First-principles data

Calculations on AlAgSbS4 in Imma with DFT (r2SCAN) (remark: has imaginary modes) yield a largest imaginary phonon frequency of -182 cm⁻¹ and an upper limit of the phonon spectrum of 382 cm⁻¹.